crystal	space group	system	theory	remark	result
Re3Se4Te2	P-3m1, #164	-	r2SCAN+rVV10	doubtful	spin polarisation near the Fermi level 48.82 %
MoNi4	R-3m, #166	-	AM05	-	spin polarisation near the Fermi level -54.56 %; largest spin moment on one atom 0.532 μB
Mn4Pd3Pt	P4/mmm, #123	-	HSE	not the ground state; doubtful	spin polarisation near the Fermi level -2.95 %
Sr3CoO6	C2/m, #12	on the lattice of Ba3CoO6	r²SCAN	-	spin polarisation near the Fermi level -99.72 %; largest spin moment on one atom 1.732 μB
MnCuZn6	P4/mmm, #123	+2% biaxial strain in the (001) plane	GGA-PBEsol	doubtful	spin polarisation near the Fermi level -22.82 %; energy relative to the unstrained cell 0.267 meV/atom
RhCu3	Pmmm, #47	on the lattice of AuCu3	SCAN	-	spin polarisation near the Fermi level -37.55 %; largest spin moment on one atom 0.656 μB
Ti2CuPd5	I4/mmm	-3.6% biaxial strain in the (001) plane	r²SCAN	-	spin polarisation near the Fermi level 80.39 %; largest spin moment on one atom 0.525 μB; energy relative to the unstrained cell 32.41 meV/atom; mean in-plane stress, positive in tension -10.84 GPa
Mn2CoSn	F-43m, #216	+2% biaxial strain in the (111) plane, other dimensions held	MS-PBEl	doubtful: the run may have ended in a false, metastable or unconverged electronic or spin state	spin polarisation near the Fermi level -14.60 %; largest spin moment on one atom 3.768 μB
Sc3CoIn2	P4/mmm, #123	+1.2% biaxial strain in the (110) plane	BEEF-vdW	doubtful	spin polarisation near the Fermi level -6.22 %
Mn4Ni4BiSb3	P-43m, #215	-	GGA-PBEsol	doubtful	spin polarisation near the Fermi level 60.54 %
CdCo3Ge2	P6/mmm, #191	-	HSE	doubtful	spin polarisation near the Fermi level -9.42 %
RhCu	R-3m, #166	on the lattice of PtCu	HSE	-	spin polarisation near the Fermi level -29.63 %; largest spin moment on one atom 0.618 μB